DFT results

Within ωB97M-V//ωB97X-D3(BJ), the gas-phase addition MoO2Br2 + BCl3 → MoO(BCl2O)Br2Cl is found to have a Eckart tunneling factor at the highest transition state (100 °C) of 1, a Eckart tunneling factor at the highest transition state (200 °C) of 1, a Eckart tunneling factor at the highest transition state (300 °C) of 1 and a Eckart tunneling factor at the highest transition state (400 °C) of 1.